crystal  space group  functional  ΔE_f [eV per atom]  experimental value
LaMnHfTiO6  P2/c  r²SCAN  -3.23  -
Ti4Si2N3  P63/mmc  r²SCAN  -1.39  -
Ta9W6TlIn2  Cmcm  r²SCAN  -0.05  -
BaLaTe2  R-3m  r2SCAN+rVV10  -1.95  -
InSn3Bi  P21/m  r2SCAN+rVV10  0.11  -
Mg5Ta4O15  P3c1  HSE  -2.92  -
Tm13Te20  P2/m  r2SCAN+rVV10  -1.58  -
Zr3Pb2N2  R-3m  r²SCAN  -1.12  -
langasite-type calcium gallogermanate  -  r²SCAN  -2.31  -
C14 Laves phase ScTc2  P63/mmc  r²SCAN  -0.33  -
alpha-strontium metatantalate  -  HSE  -3.13  -
Zr5Ir3Au7  Cm  r²SCAN  -0.71  -
Nb4Ni3Ge7  F222  r²SCAN  -0.33  -
4H-InN  P63mc  r2SCAN+rVV10  -0.14  InN (wurtzite, P63mc): formation enthalpy -21 kJ/mol, or -0.109 eV/atom (298 K)
CsLiLa2Th5Sb8  P3m1  r2SCAN+rVV10  -1.12  -
Li3AlO2  P-3m1  r²SCAN  -1.91  -